Calculated properties

| formula | space group | case | theory | remark | result |
|---|---|---|---|---|---|
| OH-terminated α-cristobalite SiO2(101), 4.9 single SiOH/nm² | - | reaction O-SbI2* + H2O → O-SbI(OH)* + HI (co-reactant's ligand exchange; following O-H* + SbI3 → O-SbI2* + HI; the grafted Sb is bonded to one O of the surface), 1.63 nm² surface cell | rev-vdW-DF2//r²SCAN+rVV10 | r2SCAN+rVV10 missed its lab check on barriers; a lower path may exist | activation energy from the adsorbed state 1.07 eV; transition-state energy relative to the separated reactants 0.39 eV; ΔE‡_rev (adsorbed products) 0.06 eV; max(E_j − E_i) over all states i and later states j of the reaction path, including the desorbed state 1.29 eV |
| clean m-HfO2(001) | - | surface Hf atom (bonded to 6 O, and to O of the adsorbate; 1.1 Å below the adsorbate-free surface's top heavy atom) beside intact adsorbed N2O, θ = 0.95 nm⁻² | HSE06 ΔSCF on r²SCAN+rVV10 geometries | its lab check passed, but had no case like this; the surface is metastable, as it has a lower form; its calibration, in a metal, may not carry over; less sure for a transition metal in a compound | Hf 4f7/2 binding energy (referenced to the vacuum level of the adsorbate-free surface, calibrated to one measured line) 22.30 eV |
| product complex of the gas-phase protolysis Ru(Me-amd)2(CO)2 + (CH3)2NNH2 → Ru(CH3N(CH3)NH)(Me-amd)(CO)2 + HMe-amd | - | singlet; HMe-amd: N,N'-dimethylacetamidine, Me-amd: N,N'-dimethylacetamidinate | PW6B95-D3(BJ)//ωB97X-D3(BJ) | not checked against measurements | ΔH(298 K) relative to separated reactants -21.4 kJ mol⁻¹ |
| gaseous BMe2(NiPr2) | - | name: (diisopropylamino)dimethylborane | binary-encounter-Bethe (BEB) theory on Hartree-Fock orbitals with an ωB97M-V threshold | not checked against measurements | total electron impact ionisation cross-section at 70 eV 25.4 Å²; total electron impact ionisation cross-section at 100 eV 24.8 Å²; total electron impact ionisation cross-section at 200 eV 19.7 Å²; total electron impact ionisation cross-section at 500 eV 11.5 Å²; total electron impact ionisation cross-section at 1000 eV 6.98 Å² |
| a-MgAl2O4 | - | one Ne atom, at one cell's bottleneck, in a ring of 5 Al and 5 O atoms, centred 1.16 Å from the nearest atom of the undisturbed glass, closest contact Ne to Al 2.15 Å | transition-state theory on r²SCAN+rVV10 | not checked against measurements; a learned potential made the glass; bonds of the glass change; uncertain by an order of magnitude or more; a real film may be far more permeable | log10 of that cell's dilute-gas permeability in mol/(m s Pa) at 25 °C -63.1; log10 of that cell's dilute-gas permeability in mol/(m s Pa) at 200 °C -45.0; log10 of that cell's dilute-gas permeability in mol/(m s Pa) at 400 °C -35.8 |
| a Si dangling bond (backed by one Ge, one O and one Si) near the interface of SiO2 on Si0.5Ge0.5(001) strained to Si | - | 0.7 Å into the Si0.5Ge0.5 from interface 2, total charge 0, reaction: Si• + H2O → Si-OH + H | r²SCAN + harmonic transition-state theory | one path at one site in one model; the released atom ends up bonded, not free; the bonds that change differ from those named; only one step of a longer route, starting from an intermediate; only H's modes are counted; no tunnelling; not checked against measurements | hydrogen-to-deuterium isotope effect on the backward reaction rate at 125 °C 2.4; hydrogen-to-deuterium isotope effect on the backward reaction rate at 400 °C 1.9 |
| wurtzite aluminum nitride | - | substitutional Ca impurity at the Al site neighboring a substitutional B impurity at the Al site, charge 0, spin 1/2, about Cs symmetry, nucleus: N with 3 Al at 1.91 to 1.92 Å, with the most spin | HSE06 hybrid DFT | - | net p-electron spin within the atom's projector augmented-wave sphere 0.514 electrons |
| bulk solid LaCl3 | P63/m | etch reaction LaCl3(s) + 2 HBr(g) → LaClBr2(g) + 2 HCl(g) | r²SCAN+rVV10 | - | total reaction energy per atom removed 3.37 eV |
| amorphous indium gallium zinc oxide with an atomic ratio of In:Ga:Zn = 3:1:1 | - | O atom (bonded to 2 In and 1 Ga at 1.97 to 2.28 Å), quenched sample no. 5, free of defects | r²SCAN with semicore states | such values missed their lab check; a learned potential made the glass | ¹⁷O quadrupole coupling constant (C_Q) -4.06 MHz |
| HfZrO4 | Pc | Au on Hf's site, net spin 0 μB at charge +1 and 1 μB at charge 0 | DD-r²SCAN + one-dimensional multiphonon theory with HSE06 coupling | the host also self-traps holes; near or past the s-wave limit, so it only shows fast capture; such values missed their lab check badly, and real capture can be far faster | hole trapping cross-section at room temperature, direct multiphonon mechanism, trap charge 0 before capture 3.6e-14 cm² |
| zinc-blende InP | F-43m | O on P's site next to O on P's site, charge +1, spin 1/2, about Cs symmetry, nucleus: P with 4 In at 2.55 to 2.62 Å, 2.62 Å from the atom with the most spin, mean of 2 alike | HSE06 hybrid DFT | this charge is never the stable one; the isotropic part lacks core polarization | ³¹P HFC A_xx (principal value of smallest magnitude) 126 MHz; ³¹P hyperfine parameter A_yy (principal value of intermediate magnitude) 129 MHz; largest-magnitude principal value of the ³¹P hyperfine tensor 239 MHz |
| anatase titanium dioxide | I41/amd | interstitial Cr (Cr_i) diffusion, path: the lowest for long-range travel, charge +3 | HSE06 hybrid DFT | a rival form or path lies close; not checked against measurements | activation volume for migration (positive when the barrier increases with pressure) -1.1 Å3 |
| β-Ga2O3 | C2/m | Ca on Ga's site next to a vacancy of Ga, in its lowest form at each charge | HSE06 hybrid DFT | the supercell may bias an open shell's anisotropy; not checked against measurements | lowest principal elastic dipole moment at charge -1 and E_F = E_v (positive sign: defect expands the lattice) 2.6 eV; intermediate principal value of the force dipole tensor (elastic dipole, positive for dilation of the crystal) in the -1 charge state, E_F at the valence band top 16.2 eV; most positive principal value of the elastic dipole tensor for charge state -1, Fermi level pinned at the VBM (positive for an expansive defect) 19.6 eV |
| amorphous indium gallium zinc oxide with an atomic ratio of In:Ga:Zn = 4:2:3 | - | Ga atom (with a share of the trapped electrons; neighbours O at 1.84, 1.90 and 2.02 Å; nearest metal Zn at 2.50 Å; 1.49 Å from the defect) at an O vacancy (charge 0; the missing O was bonded to 1 In, 1 Ga and 2 Zn; nearest metals Ga at 1.5 Å, Zn at 1.7 Å, Zn at 2.1 Å, In at 2.4 Å and Zn at 3.4 Å) | HSE06 on r²SCAN geometries | such values missed their lab check; a learned potential made the glass; the sign means little, as η is near 1 | ⁷¹Ga QCC (C_Q) 25.5 MHz; η_Q 0.89 |
| periclase (magnesium oxide) | - | substitutional N impurity at the O site neighboring a substitutional Ga impurity at the Mg site, charge +1, spin 1/2, about C2v symmetry, nucleus: Mg with 5 O at 2.04 to 2.13 Å and 1 N at 2.17 Å, 2.17 Å from the atom with the most spin, mean of 4 alike | r²SCAN on HSE06 geometries | the sign means little, as η is near 1 | ²⁵Mg nuclear quadrupole coupling constant -1.21 MHz |
| a-GeSe | - | one H2O molecule, at the migration bottleneck of one glass model, centred 1.66 Å from the nearest atom before gas insertion, tightest contact 2.19 Å from guest H to host Se | r²SCAN on r²SCAN+rVV10 geometries | not checked against measurements; a learned potential made the glass; a lower path may be missing | E_TS − E_gas for permeation (TS: highest point of the easiest path through the glass, gas: free-gas reference state) 1.01 eV; diffusion barrier (highest point on the lowest-barrier path through the glass, relative to the lowest-energy site) 1.34 eV |